crystal, symmetry, system, functional, remark, result
In₃GaAl₄As₈, "Cm, no. 8", "point defect Si_{In} (site 3 of 3), 1 in 6", SOGGA, doubtful, net spin magnetic moment per cell 0.347 μB; maximum local spin moment 0.044 μB
Sr₅InGe₂, "Fmmm, no. 69", "point defect Al_{In}, 1 in 4", r2SCAN+rVV10, -, energy of substitution 0.96 eV
Mo₂IrNiGe₂(001) surface, "P-4m2, no. 115", 18.9 Å film, r2SCAN+rVV10, -, surface energy σ 1.72 J/m^2
Ti₂Pd₂In(100) surface, "P4/mbm, no. 127", 11.0 Å film, SOGGA, -, vacuum work function 3.86 eV
ullmannite-type IrBiTe(001) surface, -, 16.3 Å film, LDA, doubtful: it includes the strain energy of another functional's geometry, surface energy σ 1.07 J/m^2
ζ′-Au₅Sn, -, -, N12, -, density of states within about 0.4 eV of the Fermi energy 0.272 states/eV per atom
Co₃RhNi₄Cu₆, "Pm, no. 6", -, BEEF-vdW, -, density of states within about 0.4 eV of the Fermi energy 0.936 states/eV per atom; degree of spin polarisation around EF -55.21 %; maximum local spin moment 1.627 μB
BaPd₄Ge₄, "I4/m, no. 87", -, MACE-MPA-0 (machine-learned potential), -, min. optical phonon freq. at Γ (imag. as negative) 30.87 cm^-1
Ba₂UCu₂Se₅, "C2/m, no. 12", -, TASK, doubtful, calculated max. energy gap near EF 0.385 eV
CsVMo₂O₈(10-10) surface, "P-3m1, no. 164", 4.9 Å film, r²SCAN, -, surface energy σ 1.42 J/m^2
LuAgSn, "P31m, no. 157", "point defect Sb_{Sn} (next to 3 Ag and 6 Lu), 1 in 9", HSE06, -, density of states within about 0.4 eV of the Fermi energy 0.179 states/eV per atom
Cd2HgTe3, Pmn21, "(100) surface, 6.9 Å film", HSE06, -, calculated direct band gap 1.917 eV
Ga₃Al₂NP₄(010) surface, "Cm, no. 8", 3.7 Å film, HSE06, -, calculated direct band gap 3.129 eV
MoW₃Cr₂Pd₂N₂, "Fmmm, no. 69", -, r²SCAN, -, cell volume per atom 12.9 Å³/atom
Sr₂Ca₂Bi₂S(100) surface, "I4/mmm, no. 139", 10.3 Å film, BEEF-vdW, -, E_vac − E_CBM 2.92 eV
Li8SnGeO8, Amm2, -, r2SCAN+D3(BJ), doubtful: it includes the strain energy of another functional's geometry, ΔE_mix vs. Cmcm Li₄GeO₄ and Cmcm Li₄SnO₄ 3.920 meV per atom
RhCu₃Al₆(11-20) surface, "P3m1, no. 156", 4.1 Å film, PET-MAD-S 1.6 (machine-learned potential), -, surface energy σ 1.44 J/m^2
Fe₂Zr₂CSi₂(100) surface, "C2/m, no. 12", 7.9 Å film, PBEsol, -, density of states within about 0.2 eV of the Fermi energy 0.649 states/eV per atom; degree of spin polarisation around EF -2.79 %; maximum local spin moment 1.615 μB
Ta₄Ga₂N(100) surface, "Pbam, no. 55", 10.8 Å film, HSE06, doubtful: it includes the strain energy of another functional's geometry, surface energy σ 2.84 J/m^2
ScZrCu₄Ga₂(11-20) surface, "P-6m2, no. 187", 10.4 Å film, PBEsol, -, surface energy σ 1.85 J/m^2
Mn₉Si₂Ge, "P-3m1, no. 164", -, PET-OMat-S (machine-learned potential), -, transverse acoustic velocity vT in polycrystalline form 3.074 km s⁻¹; θD from the mean sound velocity 446.2 K
Nb₄IrPd₃Si₄, "Pm, no. 6", "point defect Ga_{Si} (site 4 of 4), 1 in 8", r²SCAN, -, energy of substitution 0.85 eV
Al₂In₃GaN₂As₄, "Cm, no. 8", -, r²SCAN, -, ΔHf -0.17 eV atom⁻¹
Pt₂Pd₃Cu(101) surface, "P4/mmm, no. 123", 10.7 Å film, r²SCAN, -, density of states within about 0.2 eV of the Fermi energy 1.403 states/eV per atom